Relaxed structures from a DFT study of WCl5 adsorbed on Ge(100)-(2×1), with one OH and one H on each dimer, and every OH on the same side of the row

They can include metastable forms and reference structures, such as a clean host or a free molecule. Learned potentials proposed many of the starting structures, and made any amorphous part.

A slab (Cl5Ge56H24O4W, net moment 1 μB), relaxed in r2SCAN+rVV10 with the first 32 atoms held:
90
Lattice="11.3135 0 0 0 11.3135 0 0 0 32" pbc="T T F"
H 3.679 0.85 5.012
H 9.329 0.845 5
H 4.81 1.982 5.005
H 10.466 1.981 5.005
H 0.845 3.673 5
H 6.507 3.678 5.011
H 1.98 4.81 5.005
H 7.639 4.811 5.005
H 3.673 6.502 5
H 9.335 6.507 5.012
H 4.809 7.638 5.005
H 10.467 7.639 5.005
H 0.85 9.335 5.012
H 6.502 9.33 5
H 1.982 10.467 5.005
H 7.637 10.466 5.005
Ge 2.828 0 5.94
Ge 8.485 0 5.94
Ge 0 2.828 5.94
Ge 5.657 2.828 5.94
Ge 2.828 5.657 5.94
Ge 8.485 5.657 5.94
Ge 0 8.485 5.94
Ge 5.657 8.485 5.94
Ge 1.414 1.414 7.354
Ge 7.071 1.414 7.354
Ge 4.243 4.243 7.354
Ge 9.899 4.243 7.354
Ge 1.414 7.071 7.354
Ge 7.071 7.071 7.354
Ge 4.243 9.899 7.354
Ge 9.899 9.899 7.354
Ge 11.291 0.02 8.76
Ge 8.495 2.813 8.76
Ge 2.808 2.853 8.756
Ge 0.011 5.658 8.765
Ge 5.635 5.676 8.766
Ge 2.849 8.454 8.758
Ge 8.466 8.502 8.764
Ge 5.695 11.28 8.751
Ge 4.263 1.41 10.056
Ge 7.073 4.252 10.108
Ge 9.901 7.094 10.123
Ge 1.401 9.877 10.081
Ge 9.882 1.411 10.24
Ge 1.422 4.27 10.235
Ge 4.241 7.067 10.26
Ge 7.068 9.88 10.261
Ge 2.888 11.256 11.388
Ge 5.642 2.822 11.456
Ge 8.485 5.67 11.484
Ge 0 8.51 11.515
Ge 11.297 2.865 11.649
Ge 2.802 5.688 11.732
Ge 5.651 8.466 11.732
Ge 8.484 11.298 11.709
Ge 1.484 1.319 12.814
Ge 6.991 1.467 12.987
Ge 4.294 4.191 13.02
Ge 9.849 4.33 13.014
Ge 4.153 9.936 13.032
Ge 7.145 7.012 13.061
Ge 1.327 7.162 13.074
Ge 9.954 9.858 13.084
Ge 3.379 2.186 14.059
Ge 6.269 5.022 14.195
Ge 0.607 10.861 14.208
Ge 5.168 0.458 14.274
Ge 8.03 3.271 14.25
Ge 10.791 6.175 14.325
Ge 9.02 7.952 14.332
Ge 2.298 9.02 14.329
H 8.347 2.937 15.712
Cl 5.414 8.093 15.713
H 5.449 0.196 15.755
O 0.545 0.51 15.776
Cl 2.923 5.478 15.754
H 11.138 5.781 15.763
H 2.589 8.741 15.801
O 2.639 2.447 15.883
O 5.862 5.243 15.945
H 1.8 1.939 16.007
O 8.682 8.444 16.005
H 2.557 3.413 16.113
H 7.753 8.295 16.246
H 0.233 0.002 16.535
W 4.894 6.161 17.183
Cl 3.379 7.569 18.201
Cl 4.406 4.347 18.514
Cl 6.653 6.776 18.512

A slab (Cl5Ge56H24O4W, net moment 1 μB), relaxed in r2SCAN+rVV10 with the first 32 atoms held:
90
Lattice="11.3135 0 0 0 11.3135 0 0 0 32" pbc="T T F"
H 3.679 0.85 5.012
H 9.329 0.845 5
H 4.81 1.982 5.005
H 10.466 1.981 5.005
H 0.845 3.673 5
H 6.507 3.678 5.011
H 1.98 4.81 5.005
H 7.639 4.811 5.005
H 3.673 6.502 5
H 9.335 6.507 5.012
H 4.809 7.638 5.005
H 10.467 7.639 5.005
H 0.85 9.335 5.012
H 6.502 9.33 5
H 1.982 10.467 5.005
H 7.637 10.466 5.005
Ge 2.828 0 5.94
Ge 8.485 0 5.94
Ge 0 2.828 5.94
Ge 5.657 2.828 5.94
Ge 2.828 5.657 5.94
Ge 8.485 5.657 5.94
Ge 0 8.485 5.94
Ge 5.657 8.485 5.94
Ge 1.414 1.414 7.354
Ge 7.071 1.414 7.354
Ge 4.243 4.243 7.354
Ge 9.899 4.243 7.354
Ge 1.414 7.071 7.354
Ge 7.071 7.071 7.354
Ge 4.243 9.899 7.354
Ge 9.899 9.899 7.354
Ge 11.292 0.018 8.754
Ge 2.808 2.847 8.762
Ge 8.51 2.811 8.757
Ge 0.011 5.635 8.761
Ge 5.639 5.684 8.756
Ge 2.856 8.474 8.76
Ge 8.461 8.504 8.769
Ge 5.673 11.285 8.763
Ge 4.239 1.404 10.094
Ge 7.081 4.256 10.081
Ge 9.885 7.059 10.105
Ge 1.425 9.916 10.089
Ge 9.89 1.396 10.241
Ge 1.407 4.242 10.244
Ge 4.27 7.098 10.247
Ge 7.059 9.888 10.266
Ge 5.697 2.805 11.419
Ge 0.026 8.468 11.432
Ge 2.823 0.009 11.491
Ge 8.456 5.669 11.501
Ge 11.296 2.811 11.684
Ge 2.849 5.677 11.653
Ge 8.465 11.308 11.71
Ge 5.656 8.499 11.773
Ge 4.345 4.187 12.89
Ge 1.464 1.373 13.035
Ge 6.997 1.488 13.026
Ge 9.803 4.267 12.984
Ge 1.389 7.149 12.982
Ge 9.985 9.812 12.963
Ge 7.109 6.985 13.129
Ge 4.16 10.005 13.068
Ge 3.391 2.379 14.185
Ge 10.9 6.063 14.193
Ge 9.164 7.844 14.172
Ge 0.528 10.759 14.231
Ge 5.11 0.583 14.281
Ge 7.973 3.322 14.307
Ge 6.147 5.055 14.301
Ge 2.319 8.988 14.323
H 8.361 2.933 15.739
H 11.226 5.754 15.657
O 11.092 0.009 15.808
H 5.391 0.384 15.764
O 3.172 3.149 15.807
H 2.643 8.613 15.774
O 5.541 5.417 15.936
O 8.553 10.919 15.936
H 9.545 11.137 15.852
Cl 6.149 9.035 15.957
H 4.821 4.807 16.158
Cl 9.331 8.123 16.436
H 2.925 2.527 16.499
H 0.06 10.876 16.619
W 7.793 10.014 17.339
Cl 6.39 0.276 18.18
Cl 9.62 10.785 18.628
Cl 7.436 8.425 18.949

A slab (Ge56H24O4), relaxed in r2SCAN+rVV10 with the first 32 atoms held:
84
Lattice="11.3135 0 0 0 11.3135 0 0 0 28" pbc="T T F"
H 3.679 0.85 5.012
H 9.329 0.845 5
H 4.81 1.982 5.005
H 10.466 1.981 5.005
H 0.845 3.673 5
H 6.507 3.678 5.011
H 1.98 4.81 5.005
H 7.639 4.811 5.005
H 3.673 6.502 5
H 9.335 6.507 5.012
H 4.809 7.638 5.005
H 10.467 7.639 5.005
H 0.85 9.335 5.012
H 6.502 9.33 5
H 1.982 10.467 5.005
H 7.637 10.466 5.005
Ge 2.828 0 5.94
Ge 8.485 0 5.94
Ge 0 2.828 5.94
Ge 5.657 2.828 5.94
Ge 2.828 5.657 5.94
Ge 8.485 5.657 5.94
Ge 0 8.485 5.94
Ge 5.657 8.485 5.94
Ge 1.414 1.414 7.354
Ge 7.071 1.414 7.354
Ge 4.243 4.243 7.354
Ge 9.899 4.243 7.354
Ge 1.414 7.071 7.354
Ge 7.071 7.071 7.354
Ge 4.243 9.899 7.354
Ge 9.899 9.899 7.354
Ge 11.287 0.02 8.759
Ge 8.488 2.799 8.761
Ge 2.812 2.851 8.761
Ge 0.031 5.651 8.76
Ge 5.632 5.674 8.762
Ge 2.84 8.45 8.758
Ge 8.47 8.506 8.762
Ge 5.692 11.306 8.761
Ge 4.279 1.449 10.097
Ge 7.052 4.229 10.101
Ge 9.914 7.085 10.099
Ge 1.386 9.871 10.084
Ge 9.88 1.401 10.247
Ge 1.43 4.258 10.245
Ge 7.084 9.909 10.247
Ge 4.229 7.057 10.251
Ge 8.528 5.611 11.411
Ge 2.893 11.251 11.369
Ge 11.279 8.515 11.529
Ge 5.631 2.873 11.556
Ge 8.481 0 11.748
Ge 11.291 2.851 11.652
Ge 5.679 8.463 11.66
Ge 2.834 5.647 11.75
Ge 1.493 1.305 12.804
Ge 7.153 6.941 12.877
Ge 7.018 1.518 13.048
Ge 9.824 4.294 13.021
Ge 1.318 7.133 13.025
Ge 4.198 9.932 12.976
Ge 4.371 4.301 13.203
Ge 9.917 9.832 13.155
Ge 3.378 2.2 14.048
Ge 0.642 10.805 14.178
Ge 5.167 0.461 14.253
Ge 7.977 3.362 14.333
Ge 10.77 6.168 14.283
Ge 8.908 7.874 14.291
Ge 2.352 8.974 14.257
Ge 6.331 5.292 14.5
H 5.402 0.156 15.739
H 8.465 2.911 15.72
H 11.164 5.765 15.717
H 2.707 8.682 15.723
O 0.641 0.401 15.811
H 1.758 1.488 15.95
O 2.519 2.176 15.927
O 8.242 8.11 15.916
O 6.282 6.048 16.003
H 7.532 7.426 16.051
H 2.162 3.028 16.208
H 0.427 11.162 16.57
